DFT results

Compound & Space group & Theory & Result & measured \\
\hline
rock-salt YN & Fm-3m & r2SCAN & ρ 5.82 g/cc; energy relative to competing phases -334 meV/atom; cohesive energy per atom 6.41 eV atom⁻¹ & density 5.9 g/cm³, cohesive energy 1197 kJ/mol (heats of formation) \\
LiI·H2O & Imma & r2SCAN & ρ 3.24 g/cc; cohesive energy per atom 3.29 eV atom⁻¹ & LiI(H2O) (phase not stated): density 3.13 g/cm³ \\
AlAs-based alloy (GaAs fraction: 40%, dopant: Be, doping level: 10^19.55/cm³, growth temp.: 900 °C, anion share: 0.8) & - & VASP (PBEsol with hybrid band edges) & log10 of the hole concentration in cm⁻³ 19.43; thermodynamic supersaturation -0.0999 eV & - \\
Ti on 3-plane ZnS on Si(110) & - & our DFT code (LDA) & electron barrier Φ_e 0.885 eV; ideal work of separation 1.25 J m⁻² & - \\